Computed values

TaW2MoS8 (P3m1), +1.5% axial strain in the [1-100] direction | GFN1-xTB (tight binding) (remark: doubtful: it relaxed to a cell whose proportions differ from the given one's by over 8%) | electronic density of states near the Fermi level (within about 0.4 eV) 0.243 states/eV per atom | strain energy per atom 1.943 meV/atom | axial stress under uniaxial loading (tensile positive) 2.365 GPa
WSSe, sheet, +0.5% biaxial strain in its plane | Stillinger-Weber (force field) | strain energy per atom 0.710 meV/atom | mean in-plane stress (σxx + σyy)/2 (negative in compression) 0.755 N/m